Calculated properties

Q: What does r2SCAN+rVV10 give for the (110) face of PdS2O7 (space group P-4n2) (remark: perhaps lowered by a distortion)?
A: The surface formation energy is 0.40 J/m^2.

Q: What does r2SCAN meta-GGA give for the (001) face of Ca2ReO4 (space group Pbca)?
A: The surface formation energy is 0.98 J/m^2.

Task: estimate the r2SCAN+rVV10 result for the (100) face of BNO4 (space group P2_1/c).
Answer: surface formation energy 0.10 J/m^2

Task: estimate the r2SCAN meta-GGA result for the (010) face of BaLa3Y2ScHfO12 (space group P-1).
Answer: surface formation energy 1.22 J/m^2

Task: estimate the r2SCAN+U result for the (111) surface of NdCrO3 (space group Pnma) (remark: may be polar).
Answer: surface formation energy 1.94 J/m^2

Task: estimate the r2SCAN+rVV10 result for the (001) face of Tl5Te2I (space group I4/mcm) (alternative termination).
Answer: surface formation energy 0.34 J/m^2

Task: estimate the r2SCAN+U result for the (01-12) face of MoBO3 (space group R-3c).
Answer: surface formation energy 1.58 J/m^2

Q: What does r2SCAN meta-GGA give for the (010) face of Ta12B2N5 (space group Cm)?
A: The surface formation energy is 3.07 J/m^2.

Task: estimate the r2SCAN meta-GGA result for the (211) face of MnCu (space group P4/mmm).
Answer: surface formation energy 1.81 J/m^2

Task: estimate the r2SCAN meta-GGA result for the (001) face of FeRhAl2 (space group P4/nmm).
Answer: surface formation energy 1.62 J/m^2

Q: What does r2SCAN meta-GGA give for the (10-10) face of Pt3AlO2 (space group P-3m1)?
A: The surface formation energy is 1.61 J/m^2.

Task: estimate the r2SCAN+rVV10 result for the (0001) face of ordered Mg3Sb1.5As0.5 (space group P3m1).
Answer: surface formation energy 0.57 J/m^2